Within r2SCAN+rVV10, a film of tetragonal Ba2HfS4(001) on orthorhombic GeAsSe(001) is found to have a separation work of 0.359 J/m², a minimum distance across the interface d_min of 3.31 angstrom and an interface dipole Δ of -0.382 eV.
Within r2SCAN+rVV10, a film of cubic SrN2O6(111) on rhombohedral Bi2Se3(0001) is found to have a separation work of 0.163 J/m², a minimum distance across the interface d_min of 3.14 angstrom and an interface dipole Δ of 0.163 eV.
amorphous SiO2/HfO2 with a mixed-oxide dipole layer (50% Dy, 50% Ga) was studied in r²SCAN (remark: a learned potential made the glass), where its threshold-voltage change (ΔV_TH) equals -0.204 V, its extra thickness equals 2.28 angstrom and its formation energy per cation from the crystalline oxide equals 0.061 eV.
Ga3Zr10Sb3 (space group P-62m, hexagonal) was studied in r²SCAN, where its ρ equals 7.21 g/cm³, its energy relative to competing phases equals 23 meV atom⁻¹, its cohesive energy (E_coh) equals 5.29 eV/atom and its N(E_F) equals 0.47 per eV per atom.
Within r2SCAN+rVV10 with HSE06 band edges, tetragonal V3B2(100) on a tetragonal ZnSnAs2(100) substrate (remark: this method failed a lab check: a barrier's change between two metals on one substrate) is found to have an n-type barrier height of 0.114 eV and a p-type barrier height of 0.529 eV.
P63/mmc BaAgSb(10-10) on Fm-3m CaO(100) was studied in r2SCAN+rVV10, where its separation work equals 0.509 J/m², its minimum distance across the interface d_min equals 2.29 angstrom and its interface dipole Δ equals 0.804 eV.
a film of hexagonal YCu5(0001) on hexagonal WC(11-20) was studied in r2SCAN+rVV10, where its separation work equals 3.79 J/m², its minimum distance across the interface d_min equals 2.18 angstrom and its work function difference (YCu5 minus WC) equals -0.698 eV.
a film of cubic C(111) on half-Heusler HoAuSn(110) was studied in r2SCAN+rVV10, where its minimum distance across the interface d_min equals 2.21 angstrom.